Calculated properties

LAK on r2SCAN geometries gives an In atom (bonded to 5 O and 1 H; to 6 O without the defect; 2.31 Å from the defect) at an O vacancy holding one H (charge +1; as H on metal; the missing O was bonded to 3 In; nearest metals In at 2.2 Å, In at 2.2 Å, In at 2.3 Å, In at 3.8 Å and In at 3.8 Å) in In$_2$O$_3$ (amorphous) (remark: such values missed their lab check, which had only other elements; a learned potential made the glass) a ¹¹⁵In nuclear quadrupole coupling constant (C_Q) of 292 MHz.